Computed values

compound; method; valence offset (film less substrate) [eV]; conduction offset (film less substrate) [eV]
P63mc AlN(10-10) on P42/mnm MgF2(110); r2SCAN+rVV10 with HSE06 band edges; 4.15; 0.166
orthorhombic Sb2S3(100) deposited on hexagonal BN(0001); r2SCAN+rVV10 with HSE06 band edges; 1.00; -2.73
cubic RuGe(100) deposited on cubic PbTe(100); r2SCAN+rVV10 with HSE06 band edges; 0.0472; 0.212
monoclinic Nb2O5(100) deposited on tetragonal RbAgO(101); r2SCAN+rVV10 with HSE06 band edges; -2.11; -0.888